DFT results

ditantalum silicide (Ta₂Si) [I4/mcm], point defect Cu_Si, 1 out of 8
functional: r2SCAN meta-GGA
substitutional energy: 1.3 eV

SnGe₂Si₃N₈ [Imm2], point defect P_N (next to 2 Ge and 2 Si), 1 out of 16
functional: HSE06 hybrid DFT
remark: doubtful: it includes the strain energy of another functional's geometry
substitutional energy: 3.7 eV

Ga5AlP2Sb4 [P3m1], In substituting for Al, 1 in 4
functional: DFT-LDA
remark: doubtful: it includes the strain energy of another functional's geometry
substitutional energy: 0.5 eV

Mg₄Pt₂PdAu [R3̄m], point defect Ga_Pt, 1 out of 8
functional: r2SCAN meta-GGA
substitutional energy: 1.4 eV

hafnium disilicide (HfSi₂) [C2/c], point defect Sb_Si (next to 4 Hf and 4 Si), 1 out of 20
functional: DFT (PBEsol)
substitutional energy: 1.2 eV

L12 Pt₃Ag [Pm3̄m], point defect Ir_Pt, 1 out of 24
functional: r2SCAN meta-GGA
substitutional energy: 0.7 eV

La₅InAl₄ [P4/mmm], point defect Zn_Al (site 2 of 2), 1 out of 16
functional: HSE06 hybrid DFT
substitutional energy: 0.1 eV

Y₈As₄P₃S [R3̄m], point defect C_P, 1 out of 6
functional: DFT (PBEsol)
substitutional energy: 3.4 eV

Rb₂PtBr₂I₄ [I4/mmm], point defect Se_Br, 1 out of 8
functional: r2SCAN+D3(BJ)
substitutional energy: 1.9 eV

Pt₉AlSn₂ [P4/mmm], point defect Ni_Pt (site 3 of 4), 1 out of 36
functional: r2SCAN meta-GGA
substitutional energy: 0.3 eV

HfNi4Al3 [R-3m], Ga substituting for Al (8-fold site), 1 in 12
functional: PET-MAD-S 1.6 (machine-learned potential)
substitutional energy: 0.6 eV

La3GeSe2 [C2/m], Sb substituting for Ge, 1 in 5
functional: SevenNet-l3i5 (machine-learned potential)
substitutional energy: -0.5 eV